DFT results

Q: What does LAK on r²SCAN geometries give for a Zn atom (neighbours O at 1.92, 1.99 and 2.02 Å; H at 1.64 Å; nearest metal Zn at 2.90 Å; 1.64 Å from the defect) at interstitial H (charge -1; as H on metal; nearest metals Zn at 1.6 Å, Zn at 1.7 Å, Zn at 2.9 Å, Ga at 3.0 Å and Zn at 3.2 Å) in amorphous Ga-Zn oxide (Ga:Zn = 1:2) (remark: such values missed their lab check; a learned potential made the glass; usually not the lowest form at this charge)?
A: The C_Q(⁶⁷Zn) is -17.3 MHz and the EFG asymmetry parameter η is 0.88.

Q: What does HSE06 give for a Co$_\text{In}$ center in InAl$_7$N$_8$ (Cm) (alloy with ordered site occupancies) (remark: this method missed its lab check on levels)?
A: The PL band width W(300 K) for electron capture by the 0 state is 0.58 eV.